Task: estimate the r2SCAN meta-GGA result for an O atom (bonded to 2 In, 1 Ga and 1 Zn; 2.40 Å from the defect) at an O vacancy holding one H (charge +1; as H on metal; the missing O was bonded to 2 In, 1 Ga and 1 Zn; nearest metals Ga at 1.8 Å, Zn at 2.0 Å, In at 2.5 Å, In at 3.1 Å and In at 3.7 Å) in amorphous InGaZnO4 with a low mass density of 5.24 g cm⁻³ (remark: not checked against measurements; a learned potential made the glass; without the cell's charged background, about 0.2 eV higher per unit of positive charge; with the core hole its sign may differ).
Answer: initial-state O 1s core-level shift (CLS) from the mean O binding energy in the defect-free film 0.73 eV and O 1s BE shift (initial state only, same atom, defective minus pristine) 0.47 eV

Q: What does r2SCAN meta-GGA give for an O atom (of a hydroxyl; neighbours In at 2.16 Å (which has 6 O), In at 2.45 Å (6 O); H at 0.970 Å; 0.97 Å from the defect) at interstitial H (charge +1; as a hydroxyl; nearest metals In at 2.5 Å, In at 2.7 Å, Ga at 3.0 Å, In at 3.2 Å and In at 3.3 Å) in amorphous In-Ga-Zn-O (In:Ga:Zn = 1:4:1) (remark: not checked against measurements; a learned potential made the glass; without the cell's charged background, about 0.2 eV higher per unit of positive charge; with the core hole its sign may differ)?
A: The initial-state O 1s core-level shift (CLS) from the mean O binding energy in the defect-free film is 0.13 eV and the O 1s BE shift (initial state only, same atom, defective minus pristine) is 1.07 eV.

Q: What does r2SCAN meta-GGA give for an O atom (bonded to 2 Ga and 1 Zn; 2.88 Å from the defect) at an O vacancy holding one H (charge +1; as H on metal; the missing O was bonded to 1 In, 1 Ga and 1 Zn; nearest metals Ga at 1.7 Å, Zn at 1.9 Å, In at 2.9 Å, Zn at 3.5 Å and Ga at 3.5 Å) in amorphous In-Ga-Zn-O (In:Ga:Zn = 1:2:1) (remark: not checked against measurements; a learned potential made the glass; includes a lasting rearrangement of the glass; without the cell's charged background, about 0.2 eV higher per unit of positive charge; with the core hole its sign may differ)?
A: The initial-state O 1s core-level shift (CLS) from the mean O binding energy in the defect-free film is 0.01 eV and the O 1s BE shift (initial state only, same atom, defective minus pristine) is -0.07 eV.

Q: What does r2SCAN meta-GGA give for an O atom (bonded to 2 In and 2 Ga; 3.70 Å from the defect) at interstitial H (charge -1; as H on metal; nearest metals In at 1.8 Å, In at 2.2 Å, Ga at 2.3 Å, In at 2.6 Å and Ga at 3.5 Å) in amorphous In-Ga mixed oxide with a molar In-to-Ga ratio of 2:1 (remark: not checked against measurements; a learned potential made the glass; usually not the lowest form at this charge; without the cell's charged background, about 0.2 eV higher per unit of positive charge; with the core hole its sign may differ)?
A: The initial-state O 1s core-level shift (CLS) from the mean O binding energy in the defect-free film is 0.04 eV and the O 1s BE shift (initial state only, same atom, defective minus pristine) is -0.01 eV.

Task: estimate the r2SCAN meta-GGA result for an O atom (bonded to 1 In and 2 Ga; 2.99 Å from the defect) at interstitial H (charge -1; as H on metal; nearest metals Zn at 1.8 Å, In at 1.9 Å, Ga at 2.7 Å, In at 3.2 Å and Ga at 3.2 Å) in amorphous In-Ga-Zn-O (In:Ga:Zn = 1:3:2) (remark: not checked against measurements; a learned potential made the glass; usually not the lowest form at this charge; without the cell's charged background, about 0.2 eV higher per unit of positive charge; with the core hole its sign may differ).
Answer: initial-state O 1s core-level shift (CLS) from the mean O binding energy in the defect-free film -0.05 eV and O 1s BE shift (initial state only, same atom, defective minus pristine) 0.24 eV

Q: What does r2SCAN meta-GGA give for an O atom (bonded to 2 In and 2 Zn; 2.83 Å from the defect) at an O vacancy holding one H (charge -1; as H on metal; the missing O was bonded to 1 In, 1 Ga and 2 Zn; nearest metals In at 1.9 Å, Ga at 1.9 Å, Zn at 2.4 Å, Zn at 2.4 Å and Zn at 3.4 Å) in amorphous In-Ga-Zn-O (In:Ga:Zn = 2:1:3) (remark: not checked against measurements; a learned potential made the glass; it may ionize in a larger cell; metals trap two of the electrons, and in HSE06 such forms are almost never as stable as charge +1; without the cell's charged background, about 0.2 eV higher per unit of positive charge; with the core hole its sign may differ)?
A: The initial-state O 1s core-level shift (CLS) from the mean O binding energy in the defect-free film is -0.22 eV and the O 1s BE shift (initial state only, same atom, defective minus pristine) is -0.07 eV.

Q: What does r2SCAN meta-GGA give for an O atom (bonded to 3 In; 3.09 Å from the defect) at an O vacancy holding one H (charge +1; as H on metal; the missing O was bonded to 1 In and 2 Ga; nearest metals Ga at 1.7 Å, In at 2.2 Å, Ga at 2.4 Å, Ga at 2.7 Å and Ga at 3.5 Å) in amorphous In-Ga mixed oxide with a molar In-to-Ga ratio of 3:1 (remark: not checked against measurements; a learned potential made the glass; without the cell's charged background, about 0.2 eV higher per unit of positive charge; with the core hole its sign may differ)?
A: The initial-state O 1s core-level shift (CLS) from the mean O binding energy in the defect-free film is -0.20 eV and the O 1s BE shift (initial state only, same atom, defective minus pristine) is 0.21 eV.

Q: What does r2SCAN meta-GGA give for an O atom (bonded to 1 In, 1 Ga and 2 Zn; 2.93 Å from the defect) at an O vacancy holding one H (charge +1; as H on metal; the missing O was bonded to 1 Ga and 2 Zn; nearest metals Ga at 1.9 Å, Zn at 2.0 Å, Zn at 2.8 Å, Zn at 3.0 Å and Zn at 3.3 Å) in amorphous In-Ga-Zn-O (In:Ga:Zn = 2:1:1) (remark: not checked against measurements; a learned potential made the glass; without the cell's charged background, about 0.2 eV higher per unit of positive charge; with the core hole its sign may differ)?
A: The initial-state O 1s core-level shift (CLS) from the mean O binding energy in the defect-free film is 0.48 eV and the O 1s BE shift (initial state only, same atom, defective minus pristine) is 0.04 eV.

Task: estimate the r2SCAN meta-GGA result for an O atom (bonded to 3 In and 1 Zn; 3.38 Å from the defect) at an O vacancy holding two H (charge +2; as one H on metal and a hydroxyl; the missing O was bonded to 1 In, 1 Ga and 2 Zn; nearest metals Ga at 1.8 Å, Zn at 2.1 Å, In at 2.5 Å, Zn at 2.9 Å and Zn at 3.5 Å) in amorphous In-Ga-Zn oxide (In:Ga:Zn = 4:2:3) (remark: not checked against measurements; a learned potential made the glass; without the cell's charged background, about 0.2 eV higher per unit of positive charge; with the core hole its sign may differ).
Answer: initial-state O 1s core-level shift (CLS) from the mean O binding energy in the defect-free film 0.57 eV and O 1s BE shift (initial state only, same atom, defective minus pristine) 0.24 eV

Task: estimate the r2SCAN meta-GGA result for an O atom (bonded to 3 In and 1 Zn; 3.67 Å from the defect) at interstitial H (charge +1; as a hydroxyl; nearest metals In at 2.7 Å, In at 2.8 Å, In at 2.9 Å, In at 3.0 Å and In at 3.1 Å) in amorphous In-Ga-Zn oxide (In:Ga:Zn = 4:1:1) (remark: not checked against measurements; a learned potential made the glass; includes a lasting rearrangement of the glass; without the cell's charged background, about 0.2 eV higher per unit of positive charge; with the core hole its sign may differ).
Answer: initial-state O 1s core-level shift (CLS) from the mean O binding energy in the defect-free film 0.10 eV and O 1s BE shift (initial state only, same atom, defective minus pristine) -0.04 eV

Q: What does r2SCAN meta-GGA give for an O atom (neighbours Ga at 1.86 Å (which has 4 O), Zn at 1.99 Å (4 O), Zn at 2.00 Å (5 O), In at 2.42 Å (6 O); 2.08 Å from the defect) at an O vacancy (charge +2; the missing O was bonded to 2 In and 2 Zn; nearest metals Zn at 2.3 Å, In at 2.4 Å, Zn at 2.5 Å, In at 2.6 Å and Zn at 3.0 Å) in amorphous In-Ga-Zn oxide (In:Ga:Zn = 5:1:6) (remark: not checked against measurements; a learned potential made the glass; without the cell's charged background, about 0.2 eV higher per unit of positive charge; with the core hole its sign may differ)?
A: The initial-state O 1s core-level shift (CLS) from the mean O binding energy in the defect-free film is 0.41 eV and the O 1s BE shift (initial state only, same atom, defective minus pristine) is 0.91 eV.

Q: What does r2SCAN meta-GGA give for an O atom (bonded to 1 Ga and 2 Zn; 2.86 Å from the defect) at an O vacancy holding one H (charge -1; as H on metal; the missing O was bonded to 2 Ga and 1 Zn; nearest metals Ga at 1.6 Å, Ga at 1.7 Å, Zn at 2.1 Å, Zn at 2.6 Å and Zn at 3.5 Å) in amorphous Ga-Zn mixed oxide with a molar Ga-to-Zn ratio of 1:2 (remark: not checked against measurements; a learned potential made the glass; metals trap two of the electrons, and in HSE06 such forms are almost never as stable as charge +1; without the cell's charged background, about 0.2 eV higher per unit of positive charge; with the core hole its sign may differ)?
A: The initial-state O 1s core-level shift (CLS) from the mean O binding energy in the defect-free film is -0.18 eV and the O 1s BE shift (initial state only, same atom, defective minus pristine) is -0.11 eV.

Task: estimate the r2SCAN meta-GGA result for an O atom (bonded to 1 In, 1 Ga and 2 Zn; 2.74 Å from the defect) at interstitial H (charge -1; as a hydroxyl; nearest metals Ga at 2.3 Å, Zn at 2.4 Å, Zn at 2.5 Å, Zn at 2.5 Å and In at 3.1 Å) in amorphous In-Ga-Zn-O (In:Ga:Zn = 1:1:2) (remark: not checked against measurements; a learned potential made the glass; it may ionize in a larger cell; metals trap two of the electrons, and in HSE06 such forms are almost never as stable as charge +1; without the cell's charged background, about 0.2 eV higher per unit of positive charge; with the core hole its sign may differ).
Answer: initial-state O 1s core-level shift (CLS) from the mean O binding energy in the defect-free film -0.42 eV and O 1s BE shift (initial state only, same atom, defective minus pristine) -0.04 eV

Q: What does r2SCAN meta-GGA give for an O atom (bonded to 2 In and 1 Zn; 2.76 Å from the defect) at interstitial H (charge -1; as H on metal; nearest metals Zn at 1.7 Å, Zn at 1.7 Å, In at 2.7 Å, In at 3.2 Å and Zn at 3.4 Å) in amorphous In-Ga-Zn oxide (In:Ga:Zn = 2:1:2) (remark: not checked against measurements; a learned potential made the glass; usually not the lowest form at this charge; without the cell's charged background, about 0.2 eV higher per unit of positive charge; with the core hole its sign may differ)?
A: The initial-state O 1s core-level shift (CLS) from the mean O binding energy in the defect-free film is -0.54 eV and the O 1s BE shift (initial state only, same atom, defective minus pristine) is -0.04 eV.

Q: What does r2SCAN meta-GGA give for an O atom (bonded to 4 In; 3.15 Å from the defect) at an O vacancy (charge 0; the missing O was bonded to 3 In; nearest metals In at 1.8 Å, In at 1.8 Å, In at 3.0 Å, In at 3.2 Å and In at 3.5 Å) in amorphous In-Ga-Zn-O (In:Ga:Zn = 10:1:1) (remark: not checked against measurements; a learned potential made the glass; with the core hole its sign may differ)?
A: The initial-state O 1s core-level shift (CLS) from the mean O binding energy in the defect-free film is -0.08 eV and the O 1s BE shift (initial state only, same atom, defective minus pristine) is -0.06 eV.

Q: What does r2SCAN meta-GGA give for an O atom (bonded to 3 In and 1 Ga; 3.32 Å from the defect) at an O vacancy (charge +2; the missing O was bonded to 1 In and 2 Ga; nearest metals Ga at 2.0 Å, In at 2.1 Å, Ga at 2.3 Å, Zn at 2.7 Å and In at 3.4 Å) in amorphous In-Ga-Zn-O (In:Ga:Zn = 3:1:1) (remark: not checked against measurements; a learned potential made the glass; without the cell's charged background, about 0.2 eV higher per unit of positive charge; with the core hole its sign may differ)?
A: The initial-state O 1s core-level shift (CLS) from the mean O binding energy in the defect-free film is 0.59 eV and the O 1s BE shift (initial state only, same atom, defective minus pristine) is 0.24 eV.

Q: What does r2SCAN meta-GGA give for an O atom (bonded to 4 In; 3.63 Å from the defect) at interstitial H (charge -1; as H on metal; nearest metals Ga at 1.5 Å, Ga at 2.1 Å, In at 2.8 Å, Ga at 2.8 Å and In at 2.9 Å) in amorphous In-Ga mixed oxide with a molar In-to-Ga ratio of 1:2 (remark: not checked against measurements; a learned potential made the glass; usually not the lowest form at this charge; without the cell's charged background, about 0.2 eV higher per unit of positive charge; with the core hole its sign may differ)?
A: The initial-state O 1s core-level shift (CLS) from the mean O binding energy in the defect-free film is -0.03 eV and the O 1s BE shift (initial state only, same atom, defective minus pristine) is 0.00 eV.